Calculated properties

a-La2O3–TiO2–SiO2–HfO2 (19.8 mol% La2O3, 37.1 mol% TiO2, 22.8 mol% SiO2, 20.4 mol% HfO2) by r²SCAN (remark: a learned potential made the glass) => static relative permittivity εr 20.8
a-SnO2–SiO2–In2O3–ZnO (50.5 mol% SnO2, 23.1 mol% SiO2, 9.9 mol% In2O3, 16.5 mol% ZnO) by r²SCAN (remark: a learned potential made the glass) => static relative permittivity εr 12.3
a-Si31As12Se57 (at.%) by r2SCAN with HSE06's shift (remark: a learned potential made the glass) => RI at 1550 nm 2.324
amorphous Ge72La5Te23 oxide by r2SCAN with HSE06's shift (remark: a learned potential made the glass) => calculated E_Tauc 4.24 eV, RI at 633 nm 1.809
a-Se90Sn10 by r2SCAN with HSE06's shift (remark: a learned potential made the glass; this method failed a lab check: Tauc gap, between like materials) => calculated E_Tauc 1.32 eV
a-Sb44Te56 (at.%) by r2SCAN with HSE06's shift (remark: a learned potential made the glass) => RI at 1550 nm 5.366
a-Ga16As45Se39 (at.%) by r²SCAN (remark: a learned potential made the glass) => static relative permittivity εr 13.9
a-Si0.81Ca0.19O0.91N0.6 by r²SCAN (remark: a learned potential made the glass) => static relative permittivity εr 8.28
amorphous Zn33Mg30In29Hf8 oxide by r²SCAN (remark: a learned potential made the glass) => static relative permittivity εr 13.5
a-Ge21Te62Se17 (at.%) by r2SCAN with HSE06's shift (remark: a learned potential made the glass) => RI at 1550 nm 3.926
a-SnO2–Ga2O3–In2O3–ZnO (42.3 mol% SnO2, 20.4 mol% Ga2O3, 20.4 mol% In2O3, 16.9 mol% ZnO) by r²SCAN (remark: a learned potential made the glass) => static relative permittivity εr 15.5
a-Si6Sb12Te59S23 (at.%) by a learned potential => mass density ρm 4.966 g/cc, atom density 30.21 atoms/nm³, mean number of nearest neighbours per atom 2.573